a single gas-phase pair of neutral Sb and Ba atoms (lowest-energy spin-unrestricted solution found) was studied in scalar-relativistic r2SCAN, where its expectation value of the total spin-squared operator S² at r = 0.35 Å equals 0.75, its expectation value of the total spin-squared operator S² at r = 0.4 Å equals 0.75, its expectation value of the total spin-squared operator S² at r = 0.45 Å equals 0.75, its expectation value of the total spin-squared operator S² at r = 0.5 Å equals 0.75, its expectation value of the total spin-squared operator S² at r = 0.6 Å equals 3.75 and its expectation value of the total spin-squared operator S² at r = 0.7 Å equals 0.81.